DFT results

1. zinc blende gallium phosphide (F-43m, no. 216), O replacing P paired with O replacing P, charge -2, C1 symmetry, local vibrational mode: the 4th highest of 5: r²SCAN (remark: the cell may be too small; may lie within the host's longitudinal optical band) angle of the motion from a ⟨111⟩ direction (for the defect's O with the shorter distance to its nearest Ga) 15 degrees